{"compound": "a-SiOCN containing 11 at.% H (Si40O40N18C10H14 cell)", "system": "reaction Si-N + CH3OH → Si-OCH3 + H-N of one molecule with one Si-N bond, mean over 3 typical bonds", "method": "r2SCAN+rVV10", "remark": "this method missed its lab check on reaction energies; the glass is a bond-switching model; at some sites the attacked bond doesn't fully break", "Δ_rE relative to the infinitely separated molecule and glass, negative if exoergic [eV]": 1.16}
{"compound": "Mn-doped wurtzite ZnO with Mn on 4.17% of cation sites", "system": "stress-free, one quasi-random Zn46Mn2O48 cell, single domain", "method": "r2SCAN meta-GGA", "remark": "the same calculation in r2SCAN+rVV10 missed its lab check; the gap is narrow, which makes responses unsure", "d33 [pm/V]": 12.0, "d31 [pm/V]": -6.0, "d15 [pm/V]": -13.4, "d33,f (clamped film, along c) [pm/V]": 5.81}